We ran DFT-r2SCAN on Pt5Zn3 (Cmmm) (+1% uniaxial strain along [001]) and found that its lattice constant a is 7.356 Å, its b-axis lattice constant is 7.917 Å, its c is 4.012 Å, its density is 16.65 g/cc, its average nearest-neighbor distance is 2.667 Å and its minimum first-shell distance around Pt is 2.609 Å.
When Ba2SrAu3In9 (Fmm2, orthorhombic) is calculated with DFT-r2SCAN, the lattice constant a is 6.729 Å, the b-axis lattice constant is 20.13 Å, the c is 12.14 Å, the density is 8.025 g/cc and the average nearest-neighbor distance is 2.935 Å.
We ran DFT-HSE06 on Mn6Te5S (R3, rhombohedral) ([11-20] axis strained uniaxially by +1.6%) and found that its lattice constant a is 7.066 Å, its c is 19.72 Å, its density is 5.779 g/cc, its average nearest-neighbor distance is 2.774 Å, its minimum first-shell distance around Te is 2.832 Å and its maximum first-shell bond length around tellurium is 3.077 Å.
When WCrNi6 (Pmm2, orthorhombic) ([010] axis strained uniaxially by +1%) is calculated with DFT-PBEsol, the lattice constant a is 4.099 Å, the b-axis lattice constant is 4.997 Å, the c is 4.334 Å, the density is 11.00 g/cc, the average nearest-neighbor distance is 2.460 Å and the minimum first-shell distance around Cr is 2.467 Å.
Experimentally, NS2 (P42nm) at ambient pressure has a = 11.25, c = 3.836 Å (single crystal, 278 K, X-ray diffraction). Experimentally, NS2 (phase not stated) at ambient pressure has a density of 2.21 g/cm³. We ran r2SCAN+D3(BJ) on NS2 (P42nm) (at 4 GPa) and found that its lattice constant a is 10.63 Å, its c is 3.498 Å, its density is 2.625 g/cc, its average nearest-neighbor distance is 1.668 Å, its minimum first-shell distance around N is 1.556 Å and its maximum first-shell bond length around nitrogen is 1.642 Å.
When MnAg6Pt2 (Immm) (no spin) is calculated with DFT-PBEsol, the lattice constant a is 4.075 Å, the b-axis lattice constant is 8.168 Å, the c is 8.436 Å, the density is 12.92 g/cc and the average nearest-neighbor distance is 2.667 Å.
When CuO2 (Cmcm) is calculated with r2SCAN+D3(BJ), the lattice constant a is 2.946 Å, the b-axis lattice constant is 9.835 Å, the c is 3.758 Å, the density is 5.829 g/cc, the average nearest-neighbor distance is 1.943 Å and the shortest Cu–X distance (X any atom) is 1.940 Å.
When Fe5Co4Pt (P4/mmm, tetragonal) is calculated with DFT-PBEsol, the lattice constant a is 2.752 Å, the c is 15.11 Å, the density is 10.30 g/cc, the average nearest-neighbor distance is 2.438 Å, the minimum first-shell distance around Pt is 2.654 Å and the maximum first-shell bond length around platinum is 2.752 Å.